Computed values

* AuIn<sub>4</sub> intermetallic (#68), +0.75% (001) biaxial strain: DFT-PBE calculated band gap 0.00 eV